Computed values

Calculations on Pd5Cd in Cmmm with r²SCAN yield a D(E) averaged from about 0.2 eV below to about 0.2 eV above EF of 1.049 states/eV per atom.
Calculations on Au₄SnSiBi₄ in Pm (+1.5% equibiaxial strain in (001)) with LDA yield a theoretical band gap Eg of 0.00 eV.
With HSE06, we obtain for Sc₄PdNi₂Cu in R3̄m a compression modulus of 108 GPa.
Calculations on RbLi₂BN₂ in I4/mmm with PBEsol yield an εs of 11.0.